First-principles data

Compound, Symmetry, Case, Method, Remark, Result
SnCdO2, Imma, on the lattice of SnZnO2, rev-vdW-DF2, -, mean distance to the nearest neighbour 2.191 Å; mean distance from the Cd site to its 4 nearest neighbours 2.239 Å
HgCdSTe, R3m, -, PBEsol, -, calculated band gap 0.0 eV
Sr2RuNbO6, P4/mmm, -4.5% biaxial strain in the (001) plane, SCAN, doubtful, density of states within about 0.2 eV of the Fermi level 0.142 states/eV per atom; spin polarisation near the Fermi level -77.30 %; largest spin moment on one atom 0.869 μB
Ti2Ta2Si3Ge, Pmm2, -, MACE-MPA-0 (machine-learned potential), -, shear modulus (Hill average) 65.95 GPa; Young's modulus (Hill average) 170.3 GPa
ZrSnTe4, -, "freestanding sheet, +1% in-plane biaxial strain", PBE, -, work function 5.3 eV
CaCdO2, P4/mmm, -, LDA, -, density of states within about 0.2 eV of the Fermi level 0.099 states/eV per atom
LiCuAg6O4, "C2, no. 5", +2% equibiaxial strain in (010), PBE, -, longest distance from O to its first shell of neighbours 2.170 Å; strain normal to the (010) plane -2.858 %
Ta2WGeSi4, "Pmm2, no. 25", -, r2SCAN, -, calculated band gap 0.0 eV